{"formula": "SnLa2SrO6", "sg": "R3", "case": "ε_biax = +1% in the (0001) plane", "xc": "HSE06", "mean electron effective mass [m_e]": 0.50}
{"formula": "ZrAu3NaSe2S2", "sg": "Cmm2", "case": "fixed NaAg3ZrSe2S2 cell", "xc": "r²SCAN", "median energy of the optical transitions [eV]": 4.031}
{"formula": "RhYLiSb", "sg": "F-43m", "xc": "HSE06", "lowest optical phonon at the zone centre (negative if imaginary) [cm⁻¹]": 133.8}
{"formula": "C10H7Sb3", "sg": "P-1", "case": "at 1.5 GPa", "xc": "rVV10", "remark": "without LO-TO splitting", "highest zone-center phonon frequency [cm-1]": 3095}